Compound	Space group	Case	measured	Theory	Remark	Result
MgPdGa	P-62m	-	-	DFT (PBEsol)	-	formation energy -0.59 eV/atom
MoCo<sub>2</sub>Pt	I-4m2	-	-	EAM (force field)	without LO-TO splitting	maximum zone-center phonon frequency (no LO-TO splitting) 243 cm-1
MnGaIn	Amm2	-	-	MACE-MPA-0 (machine-learned potential)	-	G<sub>VRH</sub> 41.51 GPa; Hill Young's modulus E<sub>H</sub> 103.0 GPa; Voigt-Reuss-Hill Poisson ratio ν<sub>VRH</sub> 0.240; longitudinal wave speed c<sub>L</sub> in a polycrystal 4.181 km/s; transverse sound velocity v<sub>t</sub> of the polycrystalline aggregate 2.445 km/s; Debye temperature from elastic constants 302.0 K
Au4In2SnSb	I4/mmm	Bi substituting for Sn, 1 in 4	-	DFT (PBEsol)	-	D(E) averaged from about 0.4 eV below to about 0.4 eV above E<sub>F</sub> 0.414 states/eV per atom
Sc6InGa	P4/mmm	neutral Sc vacancy (next to 4 In and 8 Sc), 32-atom cell, from the pure elements	-	rMS-RPBEl	doubtful: it includes the strain energy of another functional's geometry	E<sub>f</sub> 1.30 eV
Zr<sub>3</sub>Se<sub>2</sub>	I4/mmm	(100)-oriented surface, 3.7 Å thick layer	-	r2SCAN+SOC	-	E<sub>vac</sub> − E<sub>F</sub> 3.37 eV
La<sub>3</sub>AuGa<sub>2</sub>	P4/mmm	-	-	DFT (PBEsol)	-	formation energy -0.61 eV/atom
HfSn<sub>2</sub>PtS<sub>8</sub>	P3m1	substitutional Se on the S site (site 6 of 8), 1 in every 24 substituted	-	DD-r2SCANH	-	calculated largest gap near E<sub>F</sub> 1.689 eV; calculated energy of the lowest unoccupied state relative to the highest occupied state 1.689 eV
Fe<sub>5</sub>Co<sub>7</sub>	P3m1	substitutional Mn on the Co site (site 7 of 7), 14.3% Mn-doped	-	DFT-LDA	doubtful	D(E) averaged from about 0.4 eV below to about 0.4 eV above E<sub>F</sub> 1.550 states/eV per atom; spin polarisation near the Fermi level -18.30 %; total magnetic moment per cell 17.69 μ_B; largest local spin magnetic moment μ<sub>spin</sub> 2.286 μ_B
Ca3Pd2Au	-	(110) film, about 7 Å thick, with Hg for the outermost Au	-	WC	-	calculated band gap 0.00 eV
ThNa₂F₆	#162	neutral point defect Naᵢ, supercell of 27 atoms	-	r2SCAN+rVV10	-	calculated largest gap near E<sub>F</sub> 7.527 eV; calculated energy of the lowest unoccupied state relative to the highest occupied state 0.000 eV
Fe3Ge	Pm-3m	Mn substituting for Ge, 1 in 8	-	r2SCAN meta-GGA	doubtful: the run may have ended in a false, metastable or unconverged electronic or spin state	D(E) averaged from about 0.4 eV below to about 0.4 eV above E<sub>F</sub> 0.495 states/eV per atom; spin polarisation near the Fermi level -15.22 %; total magnetic moment per cell 65.95 μ_B; largest local spin magnetic moment μ<sub>spin</sub> 3.630 μ_B
BaPtNiAl5	Imm2	(100) surface, 4.1 Å film	-	WC	-	D(E) averaged from about 0.2 eV below to about 0.2 eV above E<sub>F</sub> 0.502 states/eV per atom
Ti<sub>2</sub>CoNiSi<sub>2</sub>	Pmc2<sub>1</sub>	-	-	MACE-MPA-0 (machine-learned potential)	-	G<sub>VRH</sub> 82.60 GPa; Hill Young's modulus E<sub>H</sub> 214.0 GPa; Voigt-Reuss-Hill Poisson ratio ν<sub>VRH</sub> 0.295; longitudinal wave speed c<sub>L</sub> in a polycrystal 7.088 km/s; transverse sound velocity v<sub>t</sub> of the polycrystalline aggregate 3.819 km/s; Debye temperature from elastic constants 537.5 K
CaGe<sub>3</sub>	I4/mmm	(101)-oriented surface, 12.6 Å thick layer	-	HSE06 hybrid DFT	-	D(E) averaged from about 0.2 eV below to about 0.2 eV above E<sub>F</sub> 0.337 states/eV per atom
PtCu3	P63/mmc	(0001) surface, 8.4 Å film	bulk PtCu3 (disordered fcc (A1), Fm-3m): band gap 0 eV (metallic, no gap)	HSE06 hybrid DFT	-	calculated band gap 0.00 eV